{"formula": "La₂YScSe₆", "sg": "P2₁/c", "xc": "r2SCAN+rVV10", "rms displacement along one axis at 298 K (La) [Å]": 0.108, "rms displacement along one axis at 298 K (Y) [Å]": 0.094, "rms displacement along one axis at 298 K (Sc) [Å]": 0.095, "rms displacement along one axis at 298 K (Se) [Å]": 0.106}
{"formula": "Y₅Ru₂O₁₂", "sg": "C2/m", "xc": "r2SCAN meta-GGA", "rms displacement along one axis at 298 K (Y) [Å]": 0.064, "rms displacement along one axis at 298 K (Ru) [Å]": 0.056, "rms displacement along one axis at 298 K (O) [Å]": 0.075}
{"formula": "rock-salt GaN", "sg": "Fm-3m", "xc": "r2SCAN meta-GGA", "rms displacement along one axis at 298 K (Ga) [Å]": 0.061, "rms displacement along one axis at 298 K (N) [Å]": 0.068}
{"formula": "InPO₄·H₂O", "sg": "P-1", "xc": "r2SCAN meta-GGA", "rms displacement along one axis at 298 K (In) [Å]": 0.074, "rms displacement along one axis at 298 K (H) [Å]": 0.171, "rms displacement along one axis at 298 K (P) [Å]": 0.070, "rms displacement along one axis at 298 K (O) [Å]": 0.102}